DFT results

crystal & system & theory & remark & result \\
\hline
(101)-oriented alpha-cristobalite SiO$_2$ with 4.9 Q3 Si-OH surface sites per nm² & band of the Si-O stretch of OH bonded to Hf and Si (mixed with the motion of the slab's own bonds; one mode per cell) at the reacting site after the step O-HfCl3* + N2H4 → O-HfCl2(NHNH2)* + HCl (earlier: HfCl4 binds at O-H and loses Cl as HCl), cell covering 1.6 square nanometres & r2SCAN+rVV10 & not checked against measurements; the product may have lower forms & integrated IR absorption intensity per cell, polarised along the surface normal 53 km/mol \\
Si(100)-(2×1)-H phase with all dimers doubly occupied as H–Si–Si–H & band of the bend of SiH bonded to three Si (4 modes per cell) at the reacting site after the step Si-H* + RuCp2 → Si-Ru(C5H5)* + CpH, cell covering 1.2 square nanometres & r2SCAN+rVV10 & not checked against measurements; this method's intensities are noisy on Si and Ge, and weak ones by twofold or more; the product may have lower forms & integrated IR absorption intensity per cell, polarised along the surface normal 0.2 km/mol \\
bare m-HfO$_2$($\bar{1}$11) & band of the rock of CH3 bonded to N (the 2nd highest in wavenumber of 3 such; 3 modes per cell) at the reacting site after the step SiMe3(NMe2) → SiMe3* + NMe2*, cell covering 1.3 square nanometres & r2SCAN+rVV10 & not checked against measurements; the product may have lower forms & integrated IR absorption intensity per cell, polarised along the surface normal 3.4 km/mol \\
diamond(111), with one H on each top C atom & band of the antisymmetric deformation of CH3 bonded to Si (6 modes per cell) at the reacting site after the step C-H* + SiMe3(NMe2) → C-SiMe3* + HNMe2, 0.9 nm² cell & rev-vdW-DF2 & not checked against measurements; the product may have lower forms & integrated IR absorption intensity per cell, polarised along the surface normal 5.1 km/mol \\
β-Si$_3$N$_4$(0001) with surface densities of 6.0 nm⁻² for NH$_2$ and 6.0 nm⁻² for NH & band of the skeletal bend at C bonded to three C and Hf (mixed with the skeletal bend at CH bonded to two C and Hf; the lower in wavenumber of 2 such; 4 modes per cell) at the reacting site after the step N-H* + Hf(MeCp)2Me(OMe) → N-Hf(MeCp)2(OMe)* + CH4, cell covering 1.5 square nanometres & PBEsol & not checked against measurements; the product may have lower forms; less sure, as it couples to atoms that were held; rough, from few k-points & IR intensity per cell summed over both in-plane directions 22 km/mol \\
hydroxyl-terminated α-Al$_2$O$_3$(0001) (15.3 μ-OH/nm²) & band of the symmetric C-H stretch of CH3 bonded to N (2 modes per cell) at the reacting site after the step O-H* + SiMe2(NMe2)2 → O-SiMe2(NMe2)* + HNMe2, cell covering 1.4 square nanometres & rev-vdW-DF2 & not checked against measurements; the product may have lower forms & integrated IR absorption intensity per cell, polarised along the surface normal 180 km/mol \\
Si$_{0.5}$Ge$_{0.5}$(100)-(2×1):H (one H bonded to each dimer atom) & band of the symmetric Hf-N stretch of N bonded to two C and Hf (mixed with the rock of CH3 bonded to N; one mode per cell) at the reacting site after the step Si-H* + Hf(NMe2)4 → Si-Hf(NMe2)3* + HNMe2, cell covering 1.2 square nanometres & rev-vdW-DF2 & not checked against measurements; one random arrangement of the alloy; the product may have lower forms & integrated IR absorption intensity per cell, polarised along the surface normal 2.4 km/mol \\
clean Si0.25Ge0.75(001)-2×1 & band of the antisymmetric deformation of SiH3 bonded to Si (2 modes per cell) at the reacting site after the step SiH4(g) → SiH3* + H* (at the two atoms of one dimer (bare Si and bare Si)), cell covering 2.5 square nanometres & rev-vdW-DF2 & not checked against measurements; the product may have lower forms & integrated IR absorption intensity per cell, polarised along the surface normal 4.0 km/mol \\